First-principles data

With r2SCAN meta-GGA, we obtain for the point defect Sn_Si in alpha-quartz silica (space group P3221) (charge 0) (remark: such values missed their lab check) an O 1s core-electron binding energy shift ΔCEBE referenced to defect-free bulk (initial-state model, mean of 4 atoms at a distance of 1.9 Å from the defect centre) of 0.03 eV, an initial-state O 1s core-level binding energy shift relative to the pristine crystal, averaged over 4 atoms at 3.5 Å from the defect center (lower value of 2 inequivalent site types at that distance) of 0.07 eV, a mean O 1s BE shift vs. defect-free bulk in the initial-state approximation (2 atoms 3.5 Å from the defect centre, higher-valued of 2 groups at this distance) of 0.11 eV and an O 1s binding energy shift relative to defect-free bulk in the initial-state approximation (single atom 4.0 Å from the defect centre) of -0.04 eV.
Calculations on the point defect O_i in monoclinic zirconia (charge -2) with r2SCAN meta-GGA (remark: such values missed their lab check) yield an O 1s binding energy shift relative to defect-free bulk in the initial-state approximation (single atom 0.0 Å from the defect centre) of -1.15 eV, an initial-state O 1s ΔBE referenced to the defect-free host (1 atom, distance to defect center 2.4 Å, algebraic minimum over 2 nonequivalent sites at that distance) of -0.73 eV, an O 1s BE shift vs. defect-free bulk in the initial-state approximation (single atom 2.4 Å from the defect centre, higher-valued of 2 environments at this distance) of -0.56 eV, an O 1s binding energy shift relative to defect-free bulk in the initial-state approximation (single atom 2.5 Å from the defect centre) of -0.51 eV, an initial-state O 1s ΔBE referenced to the defect-free host (1 atom, distance to defect center 2.6 Å, algebraic minimum over 2 nonequivalent sites at that distance) of -0.54 eV and an O 1s BE shift vs. defect-free bulk in the initial-state approximation (single atom 2.6 Å from the defect centre, higher-valued of 2 environments at this distance) of -0.37 eV.
With r2SCAN meta-GGA, we obtain for the (Va_Al + Ga_Al) complex in sapphire (alumina) (charge -3) (remark: such values missed their lab check) an O 1s binding energy shift relative to defect-free bulk in the initial-state approximation (single atom 1.2 Å from the defect centre) of -1.10 eV, an O 1s binding energy shift relative to defect-free bulk in the initial-state approximation (single atom 1.8 Å from the defect centre) of -1.17 eV, an O 1s binding energy shift relative to defect-free bulk in the initial-state approximation (single atom 2.0 Å from the defect centre) of -1.20 eV, an O 1s binding energy shift relative to defect-free bulk in the initial-state approximation (single atom 2.2 Å from the defect centre) of -1.16 eV, an O 1s binding energy shift relative to defect-free bulk in the initial-state approximation (single atom 2.4 Å from the defect centre) of -1.18 eV and an O 1s binding energy shift relative to defect-free bulk in the initial-state approximation (single atom 2.6 Å from the defect centre) of -1.00 eV.
With r2SCAN meta-GGA, we obtain for the point defect H_i in hafnium silicate (space group I41/amd) (charge -1) (remark: such values missed their lab check) an O 1s core-electron binding energy shift ΔCEBE referenced to defect-free bulk (initial-state model, mean of 2 atoms at a distance of 2.0 Å from the defect centre) of -0.54 eV, an O 1s core-electron binding energy shift ΔCEBE referenced to defect-free bulk (initial-state model, mean of 4 atoms at a distance of 2.2 Å from the defect centre) of -0.58 eV, an O 1s core-electron binding energy shift ΔCEBE referenced to defect-free bulk (initial-state model, mean of 2 atoms at a distance of 3.3 Å from the defect centre) of -0.73 eV and an O 1s core-electron binding energy shift ΔCEBE referenced to defect-free bulk (initial-state model, mean of 3 atoms at a distance of 3.5 Å from the defect centre) of -0.22 eV.
Calculations on the (Ga_Hf + F_O) complex in HZO (space group Pc) (polar orthorhombic phase, Hf and Zr in alternate (001) planes, charge 0, on the O site with 2 Hf at 2.04 to 2.13 Å and 1 Zr at 2.17 Å) with r2SCAN meta-GGA (remark: such values missed their lab check) yield an O 1s binding energy shift relative to defect-free bulk in the initial-state approximation (single atom 1.9 Å from the defect centre) of 0.06 eV, an O 1s binding energy shift relative to defect-free bulk in the initial-state approximation (single atom 2.0 Å from the defect centre) of 0.10 eV, an O 1s binding energy shift relative to defect-free bulk in the initial-state approximation (single atom 2.1 Å from the defect centre) of 0.06 eV, an O 1s binding energy shift relative to defect-free bulk in the initial-state approximation (single atom 2.6 Å from the defect centre) of -0.27 eV, an O 1s binding energy shift relative to defect-free bulk in the initial-state approximation (single atom 3.0 Å from the defect centre) of 0.02 eV and an O 1s binding energy shift relative to defect-free bulk in the initial-state approximation (single atom 3.1 Å from the defect centre) of 0.09 eV.
Calculations on the (H_i + B_Mg) complex in rock-salt magnesium oxide (charge +2) with r2SCAN meta-GGA (remark: such values missed their lab check) yield an O 1s core-electron binding energy shift ΔCEBE referenced to defect-free bulk (initial-state model, mean of 2 atoms at a distance of 1.7 Å from the defect centre) of 2.69 eV, an O 1s binding energy shift relative to defect-free bulk in the initial-state approximation (single atom 1.9 Å from the defect centre) of 2.74 eV, an O 1s binding energy shift relative to defect-free bulk in the initial-state approximation (single atom 2.0 Å from the defect centre) of 2.66 eV, an O 1s core-electron binding energy shift ΔCEBE referenced to defect-free bulk (initial-state model, mean of 2 atoms at a distance of 2.3 Å from the defect centre) of 0.15 eV and an O 1s binding energy shift relative to defect-free bulk in the initial-state approximation (single atom 3.6 Å from the defect centre) of 0.86 eV.
Calculations on F on O's site next to interstitial H in monoclinic HfO2 (space group P21/c) (charge -2, on the O site with 4 Hf at 2.14 to 2.25 Å) with r2SCAN meta-GGA (remark: such values missed their lab check) yield an O 1s binding energy shift relative to defect-free bulk in the initial-state approximation (single atom 2.3 Å from the defect centre) of -0.70 eV, an O 1s binding energy shift relative to defect-free bulk in the initial-state approximation (single atom 2.7 Å from the defect centre) of -0.29 eV, an O 1s core-electron binding energy shift ΔCEBE referenced to defect-free bulk (initial-state model, mean of 2 atoms at a distance of 2.8 Å from the defect centre) of -0.53 eV, an O 1s binding energy shift relative to defect-free bulk in the initial-state approximation (single atom 2.9 Å from the defect centre) of -0.40 eV, an O 1s binding energy shift relative to defect-free bulk in the initial-state approximation (single atom 3.2 Å from the defect centre) of -0.47 eV and an initial-state O 1s core-level binding energy shift relative to the pristine crystal, averaged over 2 atoms at 3.3 Å from the defect center (lower value of 2 inequivalent site types at that distance) of -0.51 eV.
With r2SCAN meta-GGA, we obtain for the (Va_Zn + Si_Zn) complex in wurtzite zinc oxide (space group P63mc) (charge 0) (remark: such values missed their lab check) an O 1s binding energy shift relative to defect-free bulk in the initial-state approximation (single atom 1.1 Å from the defect centre) of 0.21 eV, an O 1s core-electron binding energy shift ΔCEBE referenced to defect-free bulk (initial-state model, mean of 2 atoms at a distance of 2.3 Å from the defect centre) of 0.98 eV, an O 1s binding energy shift relative to defect-free bulk in the initial-state approximation (single atom 2.7 Å from the defect centre) of -1.16 eV, an O 1s binding energy shift relative to defect-free bulk in the initial-state approximation (single atom 2.8 Å from the defect centre) of -1.11 eV, an O 1s binding energy shift relative to defect-free bulk in the initial-state approximation (single atom 3.2 Å from the defect centre) of 0.99 eV and an O 1s binding energy shift relative to defect-free bulk in the initial-state approximation (single atom 3.6 Å from the defect centre) of -1.29 eV.
With r2SCAN meta-GGA, we obtain for In on Sn's site next to Nb on Sn's site in rutile SnO2 (space group P42/mnm) (charge 0) (remark: such values missed their lab check) an O 1s core-electron binding energy shift ΔCEBE referenced to defect-free bulk (initial-state model, mean of 2 atoms at a distance of 1.4 Å from the defect centre) of 0.25 eV, an initial-state O 1s core-level binding energy shift relative to the pristine crystal, averaged over 2 atoms at 2.6 Å from the defect center (lower value of 2 inequivalent site types at that distance) of -0.24 eV, a mean O 1s BE shift vs. defect-free bulk in the initial-state approximation (2 atoms 2.6 Å from the defect centre, higher-valued of 2 groups at this distance) of 0.17 eV, an O 1s core-electron binding energy shift ΔCEBE referenced to defect-free bulk (initial-state model, mean of 2 atoms at a distance of 3.4 Å from the defect centre) of 0.13 eV, an O 1s core-electron binding energy shift ΔCEBE referenced to defect-free bulk (initial-state model, mean of 2 atoms at a distance of 3.5 Å from the defect centre) of -0.49 eV and an O 1s core-electron binding energy shift ΔCEBE referenced to defect-free bulk (initial-state model, mean of 2 atoms at a distance of 3.9 Å from the defect centre) of 0.03 eV.
Calculations on Al on In's site next to N on O's site in bixbyite In2O3 (space group Ia-3) (charge +1, on the In site with 6 O at 2.13 to 2.23 Å) with r2SCAN meta-GGA (remark: such values missed their lab check) yield an O 1s binding energy shift relative to defect-free bulk in the initial-state approximation (single atom 3.9 Å from the defect centre) of 0.17 eV, an O 1s binding energy shift relative to defect-free bulk in the initial-state approximation (single atom 4.4 Å from the defect centre) of 0.66 eV and an O 1s binding energy shift relative to defect-free bulk in the initial-state approximation (single atom 4.6 Å from the defect centre) of 0.57 eV.
With r2SCAN meta-GGA, we obtain for the (Va_Ga + Si_Ga) complex in IGZO (space group P2/m) (Ga and Zn ordered in rows, charge -2) (remark: such values missed their lab check) an O 1s binding energy shift relative to defect-free bulk in the initial-state approximation (single atom 1.1 Å from the defect centre) of -1.23 eV, an O 1s binding energy shift relative to defect-free bulk in the initial-state approximation (single atom 2.3 Å from the defect centre) of -0.41 eV, an O 1s binding energy shift relative to defect-free bulk in the initial-state approximation (single atom 2.4 Å from the defect centre) of -0.10 eV, an O 1s binding energy shift relative to defect-free bulk in the initial-state approximation (single atom 2.6 Å from the defect centre) of -1.57 eV, an O 1s binding energy shift relative to defect-free bulk in the initial-state approximation (single atom 2.7 Å from the defect centre) of -1.83 eV and an O 1s binding energy shift relative to defect-free bulk in the initial-state approximation (single atom 3.1 Å from the defect centre) of -1.20 eV.
Calculations on the (H_i + Va_O) complex in wurtzite beryllium oxide (space group P63mc) (charge -1) with r2SCAN meta-GGA (remark: such values missed their lab check) yield an O 1s binding energy shift relative to defect-free bulk in the initial-state approximation (single atom 4.0 Å from the defect centre) of -0.78 eV.
Calculations on As on Ge's site next to interstitial H in rutile GeO2 (space group P42/mnm) (charge 0) with r2SCAN meta-GGA (remark: such values missed their lab check) yield an O 1s binding energy shift relative to defect-free bulk in the initial-state approximation (single atom 3.4 Å from the defect centre) of -0.10 eV, a Ge 2p binding energy shift relative to defect-free bulk in the initial-state approximation (single atom 3.8 Å from the defect centre) of -0.12 eV, an O 1s binding energy shift relative to defect-free bulk in the initial-state approximation (single atom 4.5 Å from the defect centre) of 0.29 eV and a Ge 2p binding energy shift relative to defect-free bulk in the initial-state approximation (single atom 5.8 Å from the defect centre) of -0.21 eV.
Calculations on the point defect O_i in monoclinic gallium oxide (charge 0, on the O site with 3 Ga at 1.84 to 1.94 Å) with r2SCAN meta-GGA (remark: such values missed their lab check) yield an initial-state O 1s ΔBE referenced to the defect-free host (1 atom, distance to defect center 3.0 Å, algebraic minimum over 2 nonequivalent sites at that distance) of 0.07 eV, an O 1s BE shift vs. defect-free bulk in the initial-state approximation (single atom 3.0 Å from the defect centre, higher-valued of 2 environments at this distance) of 0.20 eV, an initial-state O 1s ΔBE referenced to the defect-free host (1 atom, distance to defect center 3.1 Å, algebraic minimum over 2 nonequivalent sites at that distance) of -0.05 eV, an O 1s BE shift vs. defect-free bulk in the initial-state approximation (single atom 3.1 Å from the defect centre, higher-valued of 2 environments at this distance) of 0.16 eV and an O 1s binding energy shift relative to defect-free bulk in the initial-state approximation (single atom 3.2 Å from the defect centre) of 0.15 eV.
With r2SCAN meta-GGA, we obtain for the point defect Va_O in cubic scandium oxide (space group Ia-3) (charge +2) (remark: such values missed their lab check) an O 1s binding energy shift relative to defect-free bulk in the initial-state approximation (single atom 4.1 Å from the defect centre) of 0.67 eV, an O 1s binding energy shift relative to defect-free bulk in the initial-state approximation (single atom 4.2 Å from the defect centre) of 0.71 eV, an initial-state O 1s ΔBE referenced to the defect-free host (1 atom, distance to defect center 4.3 Å, algebraic minimum over 2 nonequivalent sites at that distance) of 0.67 eV and an O 1s BE shift vs. defect-free bulk in the initial-state approximation (single atom 4.3 Å from the defect centre, higher-valued of 2 environments at this distance) of 0.75 eV.